Crystal, Space group, Case, Method, Remark, Result, experimental value
Mg6SeS2Te3, P31m, -0.5% biaxial strain in the (0001) plane, DFT-PBEsol, doubtful, hole mass (harmonic mean over directions) 0.458 m_e, -
orthorhombic BAlN2, #29, (001) plane strained biaxially by +1.5%, DFT-PBEsol, -, "hole mass (harmonic mean over directions) 0.670 m_e; energy relative to the unstrained cell 6.135 meV/atom; mean in-plane stress, positive in tension 8.397 GPa", -
rhombohedral KLuS2 (potassium lutetium sulfide), #166, -, PBEsol+D3, -, hole mass (harmonic mean over directions) 0.467 m_e, -
cubic Sr2UCdO6, #225, -, DFT-r2SCAN, doubtful, hole mass (harmonic mean over directions) 1.123 m_e, -
triclinic C28H30O2S2, #2, P = 4 GPa, GLLB-SC, -, hole mass (harmonic mean over directions) 1.722 m_e, -
monoclinic C2H10BN, #14, P = 1.5 GPa, DFT (LDA), doubtful, hole mass (harmonic mean over directions) 2.689 m_e, -
NaInHfF6, P312, +2% biaxial strain in the (10-10) plane, AK13, -, hole mass (harmonic mean over directions) 2.319 m_e, -
monoclinic NaAl2S3I, #8, with the lattice vectors of AgAl2S3I, mBJ, doubtful, hole mass (harmonic mean over directions) 0.876 m_e, -
monoclinic Se (selenium), #4, -, r2SCAN+D3(BJ), doubtful, hole mass (harmonic mean over directions) 0.426 m_e, "Se (trigonal, P3121): hole mass = 1.4 m_e (density-of-states)"
cubic Li4HF3, #221, uniaxially strained by -0.75% along [111], HLE17, doubtful: the differences between the cells may be largely numerical noise or rounding, hole mass (harmonic mean over directions) 2.911 m_e, -
hexagonal In2SeS, #187, "under biaxial strain of +2% in the (0001) plane, other dimensions fixed", r2SCAN+D4, -, "hole mass (harmonic mean over directions) 0.262 m_e; energy relative to the unstrained cell 6.457 meV/atom; mean in-plane stress, positive in tension 1.816 GPa", -
monoclinic C9H3Cl2NO2S, #15, -, r2SCAN+D4, -, hole mass (harmonic mean over directions) 8.129 m_e, -
orthorhombic Pb2ScBiSn2O9, #65, -, MS2, doubtful, hole mass (harmonic mean over directions) 1.459 m_e, -
β-tin selenide, #63, uniaxially strained by +2% along [001], r2SCAN+rVV10, -, "hole mass (harmonic mean over directions) 0.105 m_e; energy relative to the unstrained cell 1.890 meV/atom; uniaxial stress, positive in tension 1.160 GPa", "unstrained SnSe (orthorhombic, distorted NaCl, Pnma): hole mass = 0.15 m_e"
C6H4Br2O2Se, Pc, at 1 GPa, MS-B86bl, doubtful, hole mass (harmonic mean over directions) 4.458 m_e, -
monoclinic Ba2UP2O10, #12, -, DFT-PBEsol, -, hole mass (harmonic mean over directions) 2.947 m_e, -
2H-BaNiO3, P63/mmc, +2% biaxial strain in the (11-20) plane, SCAN, -, hole mass (harmonic mean over directions) 2.020 m_e, -
rutile SnO2, P42/mnm, "+3% biaxial strain in the (100) plane, other dimensions held", DFT-HSE06, doubtful: two programs disagree under PBEsol, hole mass (harmonic mean over directions) 1.471 m_e; energy relative to the unstrained cell 32.29 meV/atom, -
C4Cl3CoO4Ge, R3, -, rVV10, doubtful, hole mass (harmonic mean over directions) 8.199 m_e, -
cubic Cs2LiNF6, #225, -, DFT-HSE06, doubtful, hole mass (harmonic mean over directions) 3.685 m_e, -
monoclinic C14H18Ag2Cl4N2, #12, (001) plane strained biaxially by -1.5%, r2SCAN+D3(BJ), -, "hole mass (harmonic mean over directions) 2.376 m_e; energy relative to the unstrained cell 0.459 meV/atom; mean in-plane stress, positive in tension -0.435 GPa", -
AgC2N3, Cmcm, +2% uniaxial strain along [001], DFT-HSE06, doubtful, hole mass (harmonic mean over directions) 1.402 m_e, -
8H-silicon carbide, #186, (11-20) plane strained biaxially by -2.4%, DFT (LDA), -, "hole mass (harmonic mean over directions) 0.605 m_e; energy relative to the unstrained cell 21.22 meV/atom; mean in-plane stress, positive in tension -14.20 GPa", "unstrained SiC (4H, P63mc): hole mass = 1 m_e (300 K)"
monoclinic CuNCO, #11, (001) plane strained biaxially by -0.75%, rev-vdW-DF2, doubtful: it relaxed to a cell whose proportions differ from the given one's by over 8%, "hole mass (harmonic mean over directions) 1.656 m_e; energy relative to the unstrained cell 0.023 meV/atom; mean in-plane stress, positive in tension -0.156 GPa", -